TiFeTe (F-43m) by r2SCAN meta-GGA -> volume per atom 16.6 A^3/atom
SrPdAl3 (I4mm), +1.12% shear strain between [001] and [110] by GGA-PBEsol -> lowest zone-center optical phonon frequency (negative if imaginary) 102.8 cm^-1
Zr-Rh-Cu compound Zr3Rh2Cu (P4/mmm, no. 123) by PET-MAD-S 1.6 (machine-learned potential) -> volume per atom 17.6 A^3/atom
Mg2Zn3S3Te2 (R3m, no. 160) by PET-OMat-S (machine-learned potential) -> volume per atom 25.1 A^3/atom
Sr2SI2 (P-3m1) by rVV10 -> formation energy per atom -2.15 eV atom⁻¹
RhPdZnGa (Cmm2) by HSE06 hybrid DFT -> density of electronic states g(E) within roughly 0.4 eV on either side of the Fermi level 0.252 states/eV per atom
Ba2SrNb2O8 (barium strontium niobium oxide) (R-3m, no. 166), at the lattice parameters of Ba2SrV2O8 by GGA-PBEsol -> lowest zone-center optical phonon frequency (negative if imaginary) -102.4 cm^-1, ε∞ (isotropic average) 4.087, zero-frequency electronic refractive index (directional average) 2.022, birefringence Δn (ne − no) 0.046
CsAg (Pm-3m) by r2SCAN meta-GGA -> calculated energy gap 0.00 eV